[HISS] rutile titanium dioxide, Cr dopant on a Ti site, spin magnetic moments of 1 and 2 μB in charge states +1 and 0, respectively (remark: depends on the cell's size; the host also self-traps holes; such values missed their lab check): vertical photoionization energy (hole release from charge +1) = 2.01 eV
[r²SCAN] alpha-quartz silica, C dopant on a Si site adjacent to an O-site vacancy, spin magnetic moments of 1 and 0 μB in charge states -1 and -2, respectively (remark: it has rearranged away from the named sites; one charge would lose its carrier to a band; such energies were too low in their lab check): vertical photoionization energy (electron release from charge -2) = 1.33 eV, vertical emission energy if radiative (hole capture at charge -2) = 5.28 eV